cubic Mo (molybdenum) [Im3̄m], substitutional Ti-P pair (both on Mo sites), 108-site supercell, 4.46 Å apart, on lattice sites 4.46 Å apart, sharing 2 host neighbours by r2SCAN (remark: this method missed its lab check on indium's pairs in Cu and Ag) => binding energy (positive if they attract) -0.020 eV